| formula | system | theory | remark | result |
|---|---|---|---|---|
| pristine (100) surface of TiN | bis(N,N'-diisopropylacetamidinato)manganese adsorbed on a full inhibitor layer of aniline (bound by aniline → C6H6N* + ½ H2; 4.5 per nm²), less one molecule per cell,, A = 1.78 nm² per cell | r²SCAN+rVV10 | not checked against measurements | molecular adsorption energy (negative if bound) -0.92 eV |
| Cu(110) (clean surface) | reaction [C6H5N]H* + Hf(NMe2)4 → [C6H5N]Hf(NMe2)3* + HNMe2 (Hf(NMe2)4 = tetrakis(dimethylamido)hafnium) at a full inhibitor layer of aniline (bound by aniline → C6H6N* + ½ H2; 3.7 per nm²), less one molecule per cell,, A = 1.08 nm² per cell | r²SCAN+rVV10 | - | transition-state Bader charge of the reacting H atom 0.49 e; transition-state Bader charge of the reacting Hf atom 2.38 e |
| aminated (001) surface of monoclinic HfO₂ with bridging NH₂ and OH densities of 3.8 and 3.8 nm⁻², respectively | reaction N-H* + HfCl4 → N-HfCl3* + HCl at a full inhibitor layer of aniline (bound by aniline + NH2* → C6H6N* + NH3; 3.8 per nm²), less one molecule per cell,, A = 1.06 nm² per cell | optB88-vdW//r²SCAN+rVV10 | not checked against measurements; the slab has a lower form | ΔE‡ relative to the separated reactants -0.39 eV; E_a from the adsorbed state 1.41 eV; E_TS(inhibited) − E_TS(uninhibited), each at its best site 0.27 eV; E(adsorbed products) − E(separated reactants) -0.83 eV; net reaction energy with reactants and products at infinite separation -0.50 eV |
| a-SiO₂ with a surface OH coverage of 4.1 per nm² | dicobalt hexacarbonyl tert-butylacetylene adsorbed on a full inhibitor layer of (dimethylamino)trimethylsilane (bound by SiMe3(NMe2) + H* → SiC3H9* + C2H7N; 2.8 per nm²), less one molecule per cell,, cell footprint 1.45 nm², gas pressure set to 10 Pa | transition-state theory on r²SCAN+rVV10 | not checked against measurements; one patch of a glass that a learned potential made; the slab has a lower form; with estimated vibrations | log10(θ) at adsorption-desorption equilibrium for the intact molecule, 250 °C, reactions ignored -7.7 |
| bare W(110) | reaction Mo(C6H6)2 → C12H11Mo* + H* (by C-H scission) at a full inhibitor layer of butanethiol (bound by BuSH → C4H9S* + ½ H2; 6.1 per nm²), 1.48 nm² cell | rev-vdW-DF2//r²SCAN+rVV10 | not checked against measurements; from a constrained structure, not a true saddle; the inhibitors move aside, over an unknown barrier | E_a from the adsorbed state 6.94 eV |
| bare Ru(0001) | reaction [C3H3N2]* + Ru(tmm)(CO)3 → [C3H3N2]Ru(tmm)(CO)2* + CO (Ru(tmm)(CO)3 = tricarbonyl(trimethylenemethane)ruthenium) at a full inhibitor layer of imidazole (bound by imidazole → C3H3N2* + ½ H2; 4.4 per nm²), less one molecule per cell,, 1.57 nm² cell, gas at 10 Pa | transition-state theory on optB88-vdW//r²SCAN+rVV10 | not checked against measurements; from a constrained structure, not a true saddle; other bonds change too; the top may be a constrained point on the way into the layer; with estimated vibrations | common logarithm of the net per-site reaction rate in s⁻¹ at 150 °C, competition from other reactions ignored -11.6; common logarithm of the net per-site reaction rate in s⁻¹ at 250 °C, competition from other reactions ignored -9.7; common logarithm of the net per-site reaction rate in s⁻¹ at 350 °C, competition from other reactions ignored -8.3 |